Calculations on CdMgAsO₄F in C2/c, No. 15 with DFT (r2SCAN) yield an average nearest-neighbor distance at the 7-coordinate Cd site of 2.442 Å.